Simulation summary

Calculations on an O atom (bonded to 3 Ga; 3.58 Å from the defect) at an O vacancy (charge +2; the missing O was bonded to 3 Ga; nearest metals Ga at 1.7 Å, Ga at 2.1 Å, Ga at 2.8 Å, Ga at 3.1 Å and Ga at 3.6 Å) in Ga2O3 in the amorphous phase with r²SCAN (remark: such values missed their lab check; a learned potential made the glass; includes a lasting rearrangement of the glass) yield a quadrupole coupling C_Q of ¹⁷O of 5.89 MHz and a field-gradient asymmetry η of 0.47. Calculations on an O atom (bonded to 1 In and 2 Ga; to 1 In and 3 Ga without the defect; 3.22 Å from the defect) at an O vacancy (charge 0; the missing O was bonded to 2 In and 1 Ga; nearest metals In at 1.6 Å, Ga at 1.8 Å, In at 2.7 Å, Ga at 3.0 Å and Ga at 3.3 Å) in In-Ga-O in the amorphous phase (In:Ga at. ratio 1:2) with r²SCAN (remark: such values missed their lab check; a learned potential made the glass) yield a quadrupole coupling C_Q of ¹⁷O of -2.58 MHz and a field-gradient asymmetry η of 0.74. With LAK on r2SCAN geometries, we obtain for an O atom (bonded to 2 Ga and 1 Zn at 1.86 to 1.96 Å) in amorphous Ga-Zn oxide (Ga:Zn = 1:1) (defect-free, quenched sample 5) (remark: such values missed their lab check; a learned potential made the glass; the sign means little, as η is near 1) a quadrupole coupling C_Q of ¹⁷O of 3.05 MHz. Calculations on an O atom (bonded to 3 In and 1 Zn; 2.30 Å from the defect) at an O vacancy (charge +2; the missing O was bonded to 3 In and 1 Zn; nearest metals Zn at 2.1 Å, In at 2.4 Å, In at 2.5 Å, In at 2.6 Å and In at 3.1 Å) in In-Zn-O in the amorphous phase (In:Zn at. ratio 5:1) with LAK on r2SCAN geometries (remark: such values missed their lab check; a learned potential made the glass) yield a quadrupole coupling C_Q of ¹⁷O of 2.19 MHz. Calculations on an O atom (bonded to 3 In and 1 Zn; 3.98 Å from the defect) at interstitial H (charge +1; as a hydroxyl; nearest metals Ga at 2.5 Å, In at 2.6 Å, In at 2.8 Å, In at 3.1 Å and In at 3.3 Å) in a-InGaZnO (In:Ga:Zn = 3:2:1) with LAK on r2SCAN geometries (remark: such values missed their lab check; a learned potential made the glass) yield a quadrupole coupling C_Q of ¹⁷O of -2.20 MHz. With LAK on r2SCAN geometries, we obtain for an O atom (of a hydroxyl; neighbours Zn at 1.97 Å (which has 4 O), In at 2.10 Å (5 O); H at 0.974 Å; 0.97 Å from the defect) at an O vacancy holding two H (charge +2; as one H on metal and a hydroxyl; the missing O was bonded to 3 In and 1 Zn; nearest metals Zn at 1.9 Å, In at 2.1 Å, In at 2.2 Å, Ga at 3.7 Å and In at 3.8 Å) in amorphous In-Ga-Zn oxide (In:Ga:Zn = 2:1:2) (remark: such values missed their lab check; a learned potential made the glass; the sign means little, as η is near 1) a quadrupole coupling C_Q of ¹⁷O of -6.40 MHz and a field-gradient asymmetry η of 0.94. With HSE06 on r2SCAN geometries, we obtain for an O atom (bonded to 3 In and 1 Ga; 2.95 Å from the defect) at an O vacancy (charge +2; the missing O was bonded to 2 In and 2 Ga; nearest metals Ga at 2.3 Å, In at 2.3 Å, Ga at 2.4 Å, In at 2.6 Å and Ga at 3.4 Å) in In-Ga-O in the amorphous phase (In:Ga at. ratio 3:1) (remark: such values missed their lab check; a learned potential made the glass; includes a lasting rearrangement of the glass) a quadrupole coupling C_Q of ¹⁷O of 3.43 MHz. Calculations on an O atom (bonded to 3 In; 2.75 Å from the defect) at an O vacancy (charge +2; the missing O was bonded to 2 In and 2 Ga; nearest metals In at 2.1 Å, Ga at 2.2 Å, In at 2.2 Å, Ga at 2.5 Å and Ga at 3.7 Å) in amorphous In-Ga oxide (In:Ga = 2:1) with r²SCAN (remark: such values missed their lab check; a learned potential made the glass) yield a quadrupole coupling C_Q of ¹⁷O of 4.66 MHz and a field-gradient asymmetry η of 0.28. Calculations on an O atom (bonded to 3 Ga; 2.79 Å from the defect) at an O vacancy (charge 0; the missing O was bonded to 3 Ga and 1 Zn; nearest metals Ga at 1.4 Å, Ga at 1.8 Å, Zn at 2.6 Å, Ga at 2.8 Å and Ga at 3.5 Å) in Ga-Zn-O in the amorphous phase (Ga:Zn at. ratio 5:1) with r²SCAN (remark: such values missed their lab check; a learned potential made the glass; includes a lasting rearrangement of the glass) yield a quadrupole coupling C_Q of ¹⁷O of 6.17 MHz and a field-gradient asymmetry η of 0.54. With HSE06 on r2SCAN geometries, we obtain for an O atom (neighbours In at 2.11 Å (which has 5 O), In at 2.13 Å (6 O), In at 2.24 Å (5 O), In at 2.45 Å (7 O); 2.63 Å from the defect) at interstitial H (charge -1; as H on metal; nearest metals Zn at 1.6 Å, In at 2.0 Å, In at 2.7 Å, Ga at 3.1 Å and In at 3.4 Å) in a-InGaZnO (In:Ga:Zn = 3:1:1) (remark: such values missed their lab check; a learned potential made the glass; usually not the lowest form at this charge) a quadrupole coupling C_Q of ¹⁷O of 3.06 MHz and a field-gradient asymmetry η of 0.67. With LAK on r2SCAN geometries, we obtain for an O atom (bonded to 1 In, 1 Ga and 1 Zn at 1.85 to 2.14 Å) in a-InGaZnO (In:Ga:Zn = 2:1:3) (melt-quench model no. 7, without defects) (remark: such values missed their lab check; a learned potential made the glass) a quadrupole coupling C_Q of ¹⁷O of 3.94 MHz. With r²SCAN, we obtain for an O atom (bonded to 1 In, 1 Ga and 2 Zn; 3.30 Å from the defect) at an O vacancy (charge 0; the missing O was bonded to 1 In, 1 Ga and 1 Zn; nearest metals Ga at 1.7 Å, Zn at 1.7 Å, In at 2.9 Å, Ga at 3.1 Å and Ga at 3.2 Å) in a-InGaZnO (In:Ga:Zn = 1:2:1) (remark: such values missed their lab check; a learned potential made the glass; includes a lasting rearrangement of the glass) a quadrupole coupling C_Q of ¹⁷O of 2.47 MHz and a field-gradient asymmetry η of 0.33. With r²SCAN, we obtain for an O atom (bonded to 1 In and 3 Zn; 3.37 Å from the defect) at an O vacancy (charge +2; the missing O was bonded to 4 Zn; nearest metals Zn at 1.9 Å, Zn at 2.1 Å, Zn at 2.4 Å, Zn at 2.9 Å and Zn at 2.9 Å) in In-Zn-O in the amorphous phase (In:Zn at. ratio 1:3) (remark: such values missed their lab check; a learned potential made the glass) a quadrupole coupling C_Q of ¹⁷O of -2.93 MHz and a field-gradient asymmetry η of 0.81. Calculations on an O atom (bonded to 1 In, 1 Ga and 2 Zn; 3.60 Å from the defect) at an O vacancy (charge +2; the missing O was bonded to 1 In, 1 Ga and 2 Zn; nearest metals Zn at 2.2 Å, Zn at 2.4 Å, Ga at 2.5 Å, In at 2.6 Å and Ga at 3.5 Å) in amorphous InGaZnO4 with LAK on r2SCAN geometries (remark: such values missed their lab check; a learned potential made the glass; the sign means little, as η is near 1) yield a quadrupole coupling C_Q of ¹⁷O of -0.63 MHz. With LAK on r2SCAN geometries, we obtain for an O atom (bonded to 1 In, 1 Ga and 2 Zn at 1.86 to 2.26 Å) in a-InGaZnO (In:Ga:Zn = 1:3:2) (melt-quench model no. 8, without defects) (remark: such values missed their lab check; a learned potential made the glass) a quadrupole coupling C_Q of ¹⁷O of -2.45 MHz. With HSE06 on r2SCAN geometries, we obtain for an O atom (bonded to 2 Ga and 1 Zn; to 2 Ga and 2 Zn without the defect; 3.15 Å from the defect) at an O vacancy (charge +2; the missing O was bonded to 1 Ga and 3 Zn; nearest metals Zn at 2.0 Å, Zn at 2.0 Å, Ga at 2.2 Å, Zn at 2.8 Å and Ga at 3.0 Å) in a-InGaZnO (In:Ga:Zn = 1:3:6) (remark: such values missed their lab check; a learned potential made the glass; includes a lasting rearrangement of the glass) a quadrupole coupling C_Q of ¹⁷O of 4.50 MHz. With HSE06 on r2SCAN geometries, we obtain for an O atom (bonded to 1 Ga and 2 Zn; to 1 Ga and 3 Zn without the defect; 3.01 Å from the defect) at an O vacancy (charge +2; the missing O was bonded to 1 Ga and 3 Zn; nearest metals Zn at 2.5 Å, Zn at 2.7 Å, Zn at 2.8 Å, Zn at 2.9 Å and Ga at 3.0 Å) in Ga-Zn-O in the amorphous phase (Ga:Zn at. ratio 1:2) (remark: such values missed their lab check; a learned potential made the glass; includes a lasting rearrangement of the glass) a quadrupole coupling C_Q of ¹⁷O of 4.59 MHz. With LAK on r2SCAN geometries, we obtain for an O atom (bonded to 3 In at 2.06 to 2.24 Å) in a-InGaZnO (In:Ga:Zn = 10:1:1) (melt-quench model no. 6, without defects) (remark: such values missed their lab check; a learned potential made the glass) a quadrupole coupling C_Q of ¹⁷O of -3.51 MHz. With r2SCAN with semicore states, we obtain for an O atom (bonded to 2 In, 1 Ga and 1 Zn at 1.82 to 2.19 Å) in a-InGaZnO (In:Ga:Zn = 5:1:6) (melt-quench model no. 7, without defects) (remark: such values missed their lab check; a learned potential made the glass; the sign means little, as η is near 1) a quadrupole coupling C_Q of ¹⁷O of -2.11 MHz. Calculations on an O atom (bonded to 2 In, 1 Ga and 1 Zn; 3.34 Å from the defect) at an O vacancy (charge +2; the missing O was bonded to 1 In, 2 Ga and 1 Zn; nearest metals In at 2.0 Å, Ga at 2.0 Å, Zn at 2.2 Å, Ga at 2.4 Å and Ga at 3.4 Å) in a-InGaZnO (In:Ga:Zn = 2:3:1) with LAK on r2SCAN geometries (remark: such values missed their lab check; a learned potential made the glass; includes a lasting rearrangement of the glass) yield a quadrupole coupling C_Q of ¹⁷O of 4.47 MHz. Calculations on an O atom (bonded to 2 In and 2 Ga at 1.91 to 2.32 Å) in In-Ga-O in the amorphous phase (In:Ga at. ratio 1:1) (melt-quench model no. 8, without defects) with LAK on r2SCAN geometries (remark: such values missed their lab check; a learned potential made the glass) yield a quadrupole coupling C_Q of ¹⁷O of 2.93 MHz. Calculations on an O atom (bonded to 1 In and 2 Ga; 3.19 Å from the defect) at an O vacancy (charge 0; the missing O was bonded to 1 In and 2 Ga; nearest metals Ga at 1.6 Å, Ga at 2.1 Å, In at 2.2 Å, Ga at 3.0 Å and Ga at 3.3 Å) in In-Ga-O in the amorphous phase (In:Ga at. ratio 1:5) with HSE06 on r2SCAN geometries (remark: such values missed their lab check; a learned potential made the glass) yield a quadrupole coupling C_Q of ¹⁷O of 4.38 MHz. With r²SCAN, we obtain for an O atom (bonded to 1 Ga and 2 Zn; 1.78 Å from the defect) at interstitial H (charge -1; as a hydroxyl; nearest metals Zn at 2.5 Å, Zn at 2.5 Å, Zn at 2.8 Å, Zn at 2.9 Å and Ga at 3.0 Å) in amorphous Ga-Zn oxide (Ga:Zn = 1:5) (remark: such values missed their lab check; a learned potential made the glass; metals trap two of the electrons, and in HSE06 such forms are almost never as stable as charge +1; includes a lasting rearrangement of the glass) a quadrupole coupling C_Q of ¹⁷O of 3.14 MHz and a field-gradient asymmetry η of 0.24. With LAK on r2SCAN geometries, we obtain for an O atom (bonded to 3 In; 2.52 Å from the defect) at an O vacancy holding one H (charge -1; as H on metal; the missing O was bonded to 4 In; nearest metals In at 1.7 Å, In at 2.4 Å, In at 2.5 Å, In at 2.5 Å and Zn at 2.8 Å) in In-Zn-O in the amorphous phase (In:Zn at. ratio 2:1) (remark: such values missed their lab check; a learned potential made the glass; it may ionize in a larger cell; metals trap two of the electrons, and in HSE06 such forms are almost never as stable as charge +1; includes a lasting rearrangement of the glass) a quadrupole coupling C_Q of ¹⁷O of 3.25 MHz. Calculations on an O atom (bonded to 2 In and 1 Ga at 1.81 to 2.16 Å) in a-InGaZnO (In:Ga:Zn = 5:1:3) (melt-quench model no. 5, without defects) with LAK on r2SCAN geometries (remark: such values missed their lab check; a learned potential made the glass) yield a quadrupole coupling C_Q of ¹⁷O of 4.98 MHz. With r2SCAN with semicore states, we obtain for an O atom (bonded to 1 In and 2 Ga at 1.85 to 2.13 Å) in a-InGaZnO (In:Ga:Zn = 1:4:1) (melt-quench model no. 3, without defects) (remark: such values missed their lab check; a learned potential made the glass) a quadrupole coupling C_Q of ¹⁷O of 4.97 MHz. Calculations on an O atom (bonded to 1 In and 3 Zn; 3.12 Å from the defect) at two interstitial H from a split H2 (charge 0; as one H on metal and a hydroxyl; the metals nearest to either H are Zn at 1.6 Å, Zn at 2.4 Å, Zn at 2.5 Å, In at 2.6 Å and In at 2.7 Å) in In-Zn-O in the amorphous phase (In:Zn at. ratio 1:5) with LAK on r2SCAN geometries (remark: such values missed their lab check; a learned potential made the glass; includes a lasting rearrangement of the glass) yield a quadrupole coupling C_Q of ¹⁷O of 0.74 MHz. With HSE06 on r2SCAN geometries, we obtain for an O atom (bonded to 4 Zn; 3.11 Å from the defect) at an O vacancy with one H 3.4 Å away (charge -1; as H on metal; the missing O was bonded to 1 Ga and 2 Zn; the metals nearest to the vacant site are Zn at 1.6 Å, Zn at 1.7 Å, Zn at 2.1 Å, Zn at 2.2 Å and Zn at 3.3 Å) in a-InGaZnO (In:Ga:Zn = 1:1:4) (remark: such values missed their lab check; a learned potential made the glass; it may ionize in a larger cell; metals trap two of the electrons, and in HSE06 such forms are almost never as stable as charge +1; includes a lasting rearrangement of the glass) a quadrupole coupling C_Q of ¹⁷O of 3.42 MHz. With LAK on r2SCAN geometries, we obtain for an O atom (bonded to 3 In and 1 Ga; 3.77 Å from the defect) at an O vacancy holding two H (charge 0; as two H on metals; the missing O was bonded to 3 In; nearest metals In at 1.9 Å, In at 2.1 Å, In at 2.3 Å, In at 3.1 Å and Ga at 3.4 Å) in a-InGaZnO (In:Ga:Zn = 2:1:1) (remark: such values missed their lab check; a learned potential made the glass) a quadrupole coupling C_Q of ¹⁷O of 1.66 MHz. Calculations on an O atom (bonded to 2 In and 2 Zn; 3.80 Å from the defect) at interstitial H (charge -1; as H on metal; nearest metals In at 1.9 Å, Zn at 2.0 Å, In at 2.2 Å, In at 3.0 Å and In at 3.4 Å) in In-Zn-O in the amorphous phase (In:Zn at. ratio 1:1) with HSE06 on r2SCAN geometries (remark: such values missed their lab check; a learned potential made the glass; usually not the lowest form at this charge; includes a lasting rearrangement of the glass) yield a quadrupole coupling C_Q of ¹⁷O of -2.18 MHz.